Computed values

Ga3Ag2Ca [P6/mmm]; DFT (LDA) (remark: doubtful: it includes the strain energy of another functional's geometry); E_form: -0.31 eV atom⁻¹
Cd3HgS3Te [P3m1]; DFT (LDA) (remark: doubtful: it includes the strain energy of another functional's geometry); E_form: -0.44 eV atom⁻¹
In6Al2O [Fm-3m]; TM (remark: doubtful: it includes the strain energy of another functional's geometry); E_form: -0.04 eV atom⁻¹
GaWCl6 [F-43m]; r2SCAN+SOC; E_form: -0.94 eV atom⁻¹